We ran r2SCAN molecular dynamics on the recoil ejection of H from the surface of initially clean Ge(100)-p(2×2) (asymmetric dimers) with 1.6 HCl/nm² added (single trajectory, H bonded to 1 surface Ge atom and 0.51 Å lower than the highest atom, given 3.286 eV of kinetic energy along the outward normal, 1.28 nm² supercell, T = 0 K) and found that its force pulling the H back (at 2.28 fs) is 2.72 eV/Å, its force pulling the H back (at 5.34 fs) is 2.18 eV/Å, its force pulling the H back (at 10 fs) is 0.67 eV/Å and its force pulling the H back (at 16.69 fs) is 0.26 eV/Å.